First-principles data

DFT-PBEsol gives Sc₄InGa₂AlN₈ (Cm) an average distance from In to its 6 nearest neighbors of 2.269 Å and an average distance from Ga to its 6 nearest neighbors of 2.175 Å.
PBE+D3(BJ) predicts that a neutral In antisite on the Sb site in InAlSb₂ (I4̄2d) (32-atom host supercell) has a calculated largest energy gap near the Fermi level of 0.276 eV and a calculated E_LUMO − E_HOMO of 0.000 eV.
r2SCAN+D3(BJ) gives a neutral Ta vacancy in TaWSe4 (P-3m1) (36-atom cell) a mean outward displacement of first-shell atoms from the defect site of -0.046 Å and a greatest distance moved by any host atom of 0.054 Å.
DFT-PBE predicts that Na₂AlInSi₄O₁₂ (C2) has a calculated band gap of 4.21 eV.